First-principles data

Calculations on AlAu2Nb2 (Cmmm, no. 65) with DFT-r2SCAN yield a field gradient Vzz (Au) of 22.6 ×10²¹ V/m² and a field gradient's asymmetry (Au) of 0.55.

Calculations on Hf2Fe2In (Cmmm) with r²SCAN with spin–orbit coupling yield a magnetic anisotropy constant of 2.21 MJ/m³, a magnetic anisotropy energy of 0.61 meV per magnetic atom, a magnetic anisotropy field of 13 T, a magnetic hardness parameter of 3.84 and a bound on the energy product of 37 kJ/m³.

With DFT-r2SCAN, we obtain for Sc2CuAuC (P4/mmm) a field gradient Vzz (Au) of -8.09 ×10²¹ V/m², a field gradient's asymmetry (Au) of 0.00, a quadrupole coupling size (Au) of 107 MHz and a highest NQR line (Au) of 53.5 MHz.

Calculations on n-type carriers in Ti2ZrN4 (Cmcm, no. 63) with r²SCAN with spin–orbit coupling (remark: The undoped crystal's own electrons and holes change the coefficient by 10 μV/K or more up to 10²⁰ per cm³ at 300 K, up to 10²¹ at 600 K and up to 10²¹ at 900 K, and the second set's often at heavier doping and lower temperature too. Those values, of which some even have their sign reversed, hang on the overlap, and on giving electrons and holes the same relaxation time. r2SCAN can close a real gap. HSE06 gives these bands no gap) yield a Seebeck coefficient at 900 K (doping 1e+18 per cm³) of 5 μV/K.

With r²SCAN with spin–orbit coupling, we obtain for RuFe2Ge (Pmmm, no. 47) a magnetic anisotropy constant of 0.040 MJ/m³ and a magnetic anisotropy energy of 0.0064 meV per magnetic atom.

With r²SCAN with spin–orbit coupling, we obtain for Ti2NbFe9 (R-3m) a magnetic anisotropy constant of 0.21 MJ/m³, a magnetic anisotropy energy of 0.023 meV per magnetic atom, a magnetic anisotropy field of 0.41 T, a magnetic hardness parameter of 0.39 and a bound on the energy product of 293 kJ/m³.

With r²SCAN with spin–orbit coupling, we obtain for ZnCaSrP2 (Cmc21, no. 36) (remark: The undoped crystal's own electrons and holes change the coefficient by 10 μV/K or more up to 10¹⁸ per cm³ at 600 K and up to 10¹⁹ at 900 K, and the second set's often at heavier doping and lower temperature too. Those values hang on the gap, and on giving electrons and holes the same relaxation time. r2SCAN usually makes a gap too narrow. HSE06 gives these bands a gap of 0.99 eV) a undoped Seebeck coefficient (900 K) of 8 μV/K.

With r²SCAN+rVV10, we obtain for NbHgCs2Cl6 (C2/m, no. 12) a field gradient Vzz (Hg) of -4.96 ×10²¹ V/m², a field gradient's asymmetry (Hg) of 0.20, a quadrupole coupling size (Hg) of 46.4 MHz and a highest NQR line (Hg) of 23.4 MHz.

Calculations on a substitutional niobium impurity at the zinc site in indium gallium zinc oxide (ZnInGaO4) (R3m, no. 160) with r²SCAN with HSE06 band edges (remark: further charges may be stable) yield a classical barrier to nonradiative capture (hole capture at charge +2) of 0.67 eV and an emission peak if radiative (hole capture at charge +2) of 1.61 eV.

Calculations on a substitutional carbon impurity at the oxygen site in AgBaP3O9 (P212121, no. 19) (site 4a at 0.08 0.4 0.77, in the growth that favours it most) with r²SCAN with HSE06 band edges yield a formation energy with Fermi level at valence band top (charge -1) of 6.99 eV.

Calculations on LaCmV2O8 (I-4m2, no. 119) with r²SCAN with spin–orbit coupling yield a magnetic anisotropy constant of 1.17 MJ/m³ and a magnetic anisotropy energy of 1.3 meV per magnetic atom.

Calculations on hole transport in delafossite CuPrO2 with DFT-HSE06 yield a Seebeck coefficient at 300 K (doping 1e+18 per cm³) of 760 μV/K, a Seebeck coefficient at 300 K (doping 1e+19 per cm³) of 562 μV/K, a Seebeck coefficient at 300 K (doping 1e+20 per cm³) of 364 μV/K and a Seebeck coefficient at 300 K (doping 1e+21 per cm³) of 171 μV/K.

Calculations on n-type carriers in alpha-yttrium disilicate with r²SCAN with spin–orbit coupling yield a Seebeck coefficient at 600 K (doping 1e+21 per cm³) of -49 μV/K.

With DFT-r2SCAN, we obtain for Au-197 Mossbauer data on Zn3AuPtNiZr3 (P-6, no. 174) a quadrupole splitting (Au) of 1.86 mm/s, a field gradient Vzz (Au) of 17.6 ×10²¹ V/m² and a field gradient's asymmetry (Au) of 0.00.

With DFT-r2SCAN, we obtain for PtNiY (Imma, no. 74) a field gradient Vzz (Pt) of -26.3 ×10²¹ V/m² and a field gradient's asymmetry (Pt) of 0.26.

Calculations on AgBa2 (C2/m, no. 12) with DFT-r2SCAN yield a field gradient Vzz (Ag) of -3.80 ×10²¹ V/m² and a field gradient's asymmetry (Ag) of 0.30.

With DFT-r2SCAN, we obtain for CoFe4B2P (I4/mcm, no. 140) a permittivity at 633 nm (ε1) of 1.0.

Calculations on Cl on O's site in C9H7NO4Zn (C2/c) (site 8f at 0.06 0.1 0.57, in equilibrium with the phases into which the crystal would decompose) with r²SCAN+rVV10 with HSE06 band edges yield a formation energy with Fermi level at valence band top (charge +1) of 0.29 eV.

Calculations on AsTe (P-3m1) with r²SCAN with spin–orbit coupling (remark: The undoped crystal's own electrons and holes change the coefficient by 10 μV/K or more up to 10¹⁹ per cm³ at 300 K, up to 10²⁰ at 600 K and up to 10²⁰ at 900 K, and the second set's often at heavier doping and lower temperature too. Those values, of which some even have their sign reversed, hang on the overlap, and on giving electrons and holes the same relaxation time. r2SCAN can close a real gap) yield a undoped Seebeck coefficient (a, 300 K) of -38 μV/K, a undoped Seebeck coefficient (a, 600 K) of -26 μV/K, a undoped Seebeck coefficient (a, 900 K) of -40 μV/K, a undoped Seebeck coefficient (c, 300 K) of -55 μV/K and a undoped Seebeck coefficient (c, 600 K) of -13 μV/K.

Calculations on rhombohedral InSe(0001) with a tetragonal Bi2O2Te(101) overlayer with r²SCAN+rVV10 with HSE06 band edges yield a conduction offset (film less substrate) of 0.07 eV.

Calculations on holes in Na2PtF6 (P321) with HSE06 with spin–orbit coupling (remark: The holes are so heavy that they may hop rather than move in bands, which the calculation assumes) yield a highest power factor over relaxation time (300 K) of 0.16 ×10¹⁰ W/(m K² s), a highest power factor over relaxation time (600 K) of 0.084 ×10¹⁰ W/(m K² s) and a highest power factor over relaxation time (900 K) of 0.059 ×10¹⁰ W/(m K² s).

Calculations on Al2MgSe4 (I-42m, no. 121) with r²SCAN and r²SCAN+rVV10 (remark: signs depend on the cell's orientation) yield an electrons' part of the Pockels coefficient (r63) of 0.93 pm/V and an electrons' part of the Pockels coefficient (r41) of 0.99 pm/V.

With r²SCAN with HSE06 band edges, we obtain for a substitutional chlorine impurity at the oxygen site in NbLi7O6 (R3, no. 146) (site 9b at 0.05 0.35 0.93, in the growth that favours it most) (remark: further charges may be stable; The perfect crystal gains by a distortion that a defect or a carrier set off in another calculation, so it is probably unstable at 0 K, and these numbers are for the undistorted form) a formation energy with Fermi level in mid gap of 0.50 eV.

Calculations on AlMn6Ge (P4/mmm, no. 123) with DFT-r2SCAN yield a quadrupole coupling size (Ge) of 9.34 MHz and a highest NQR line (Ge) of 1.56 MHz.